Calculated properties

Q: What does PBEsol on r2SCAN geometries give for gallium diffusion by exchange with a vacancy in RhSi (Pnma, No. 62) (substitutional on the Si site, paired with a Si vacancy, b < a < c setting, chemical potentials limited by the elemental phases or spontaneous vacancy formation, competing compounds neglected) (remark: the same calculation in r2SCAN missed its lab check; diffusion in real samples may be far faster)?
A: The Q with thermal equilibrium vacancies (Rh-rich limit) is 2.36 eV and the Q with thermal equilibrium vacancies (Si-rich limit) is 4.13 eV.

Q: What does r²SCAN give for Ir migration by the vacancy mechanism in Mo2C (Pbcn) (on Mo's site, paired with a vacancy of Mo, axes a < c < b, rich limits set by the pure elements or spontaneous vacancies, ignoring other compounds) (remark: this method missed its lab check; diffusion in real samples may be far faster)?
A: The Q with thermal equilibrium vacancies (Mo-rich limit) is 4.72 eV and the Q with thermal equilibrium vacancies (C-rich limit) is 4.46 eV.

Task: estimate the optB86b-vdW on r2SCAN geometries result for Cd migration by the vacancy mechanism in WC (P-6m2) (on C's site, paired with a vacancy of C, rich limits set by the pure elements or spontaneous vacancies, ignoring other compounds) (remark: the same calculation in r2SCAN missed its lab check; an upper bound; diffusion in real samples may be far faster).
Answer: Q with thermal equilibrium vacancies (W-rich limit) 4.56 eV and Q with thermal equilibrium vacancies (C-rich limit) 5.06 eV

Q: What does RPBE on r2SCAN geometries give for Sb migration by the vacancy mechanism in Ti3SiC2 (P63/mmc) (on Si's site, paired with a vacancy of Si) (remark: the same calculation in r2SCAN missed its lab check; diffusion in real samples may be far faster)?
A: The E_a for diffusion, equilibrium c_v, vs. bulk Si is 2.58 eV.